DFT-HSE06 predicts that a (11-20)-oriented surface of In4HgP4S in R3m (4.2 Å thick layer) has a calculated lowest direct band-gap energy E_dir of 2.590 eV.
HSEsol gives a (11-20)-oriented surface of Ga4InN2As3 in R3m (5.6 Å thick layer) (remark: doubtful: the cell's symmetry or starting geometry may have kept it from a lower structure) a calculated lowest direct band-gap energy E_dir of 1.247 eV.
DFT-HSE06 gives AlInSe2 in P-1 a calculated lowest direct band-gap energy E_dir of 1.385 eV.
TASK predicts that a (11-20)-oriented surface of Ag2SrTe2 in P-3m1 (13.9 Å thick layer) has a calculated lowest direct band-gap energy E_dir of 2.396 eV.
HSE12 predicts that the (110) surface of Rb3TaSe2Po2 in Fmm2 (12.7 Å film) has a calculated lowest direct band-gap energy E_dir of 2.513 eV.
HISS+SOC gives a (100)-oriented surface of Sn2ZnBeAs4 in I-4 (11.4 Å thick layer) a calculated lowest direct band-gap energy E_dir of 1.548 eV.
HISS predicts that a (100)-oriented surface of Al2Ga3P5 in C2 (8.6 Å thick layer) has a calculated lowest direct band-gap energy E_dir of 2.122 eV.
vdW-DF3-opt2 predicts that the (10-10) surface of MgZn2F6 in P-31m (4.4 Å film) has a calculated lowest direct band-gap energy E_dir of 4.532 eV.
DFT-PBEsol predicts that a (010)-oriented surface of Y2MgTe4 in C2/m (4.3 Å thick layer) has a calculated lowest direct band-gap energy E_dir of 2.062 eV.
DFT-HSE06 gives a (10-10)-oriented surface of GaIr3Sc2 in P-3m1 (3.8 Å thick layer) (remark: doubtful) a calculated lowest direct band-gap energy E_dir of 0.364 eV.
HISS predicts that GaCoMnNb in F-43m (remark: doubtful) has a calculated lowest direct band-gap energy E_dir of 2.026 eV.
HSE03 predicts that a freestanding sheet of GaInSe3 in C2/m (1-layer slab) has a calculated lowest direct band-gap energy E_dir of 2.072 eV.
HISS predicts that the (110) surface of B4CO4 in I-4 (8.1 Å film) has a calculated lowest direct band-gap energy E_dir of 7.225 eV.
DFT-HSE06 predicts that InNa5O4 in Pmmn has a calculated lowest direct band-gap energy E_dir of 3.307 eV.
DFT-r2SCAN gives RbGeF2Cl in P2_1/m a calculated lowest direct band-gap energy E_dir of 4.127 eV.
DFT-PBEsol predicts that a (100)-oriented surface of ZnYSbO in P4/nmm (4.0 Å thick layer) has a calculated lowest direct band-gap energy E_dir of 0.344 eV.
HLE16 gives a (010)-oriented surface of Ga3In2AsSb4 in Imm2 (8.8 Å thick layer) a calculated lowest direct band-gap energy E_dir of 0.880 eV.
SOGGA gives a (11-20)-oriented surface of wurtzite BiIn (9.5 Å thick layer) a calculated lowest direct band-gap energy E_dir of 0.498 eV.
DFT-HSE06 gives CoPSe in P2_13 a calculated lowest direct band-gap energy E_dir of 2.027 eV.
MVS predicts that a (11-20)-oriented surface of TlCsO2 in R-3m (5.3 Å thick layer) has a calculated lowest direct band-gap energy E_dir of 2.599 eV.
HSE06+D3(BJ) predicts that ScOBr in Pmmn has a calculated lowest direct band-gap energy E_dir of 4.902 eV.
HSEsol gives SnPb2SSe2 in Imm2 a calculated lowest direct band-gap energy E_dir of 0.286 eV.
DFT-HSE06 gives the (100) surface of LaYS3 in P21/m (15.6 Å film) a calculated lowest direct band-gap energy E_dir of 1.968 eV.
GAM predicts that a (11-20)-oriented surface of CaRbCO3F in P-6m2 (7.7 Å thick layer) has a calculated lowest direct band-gap energy E_dir of 3.631 eV.